rev-vdW-DF2 gives a single Hf adatom on bare RuAl(110) a nearest-neighbour distance to Ru at the preferred adsorption site of 2.40 Å, an adatom height at the lowest-energy site, relative to the outermost atom of the clean surface of 1.89 Å, a Bader charge at the lowest-energy site of 0.81 e and an adatom local spin magnetic moment, magnitude, by Hirshfeld analysis at the energetically most favourable site of 0.00 μB.
r2SCAN+rVV10 predicts that a Sn adatom on Ru(0001) has a nearest-neighbour distance to Ru at the preferred adsorption site of 2.69 Å, an adatom height at the lowest-energy site, relative to the outermost atom of the clean surface of 2.14 Å, a Bader charge at the lowest-energy site of 0.36 e, an adatom local spin magnetic moment, magnitude, by Hirshfeld analysis at the energetically most favourable site of 0.00 μB and a hcp-site energy referenced to the fcc site of -0.076 eV.